Calculated properties

| Formula | Symmetry | System | Functional | Density of states within about 0.4 eV of the Fermi level [states/eV per atom] |
|---|---|---|---|---|
| Ag$_{3}$Cu | P4/nmm | gold on the copper site (Au$_{\mathrm{Cu}}$), 25% Au doping | OFR2 | 0.279 |
| MoNbO$_{4}$ | I-4m2 | neutral niobium vacancy defect (Vac$_{\mathrm{Nb}}$), 30-atom simulation cell | DFT-PBEsol | 0.407 |
| C$_{7}$Hf$_{4}$Zr$_{3}$ | R3m | neutral carbon vacancy defect (Vac$_{\mathrm{C}}$) (site 1 of 7), 42-atom simulation cell | hybrid DFT (HSE06) | 0.105 |
| NbAgIn2 | P4/mmm | neutral Nb interstitial, 32-atom cell | DFT-PBEsol | 0.500 |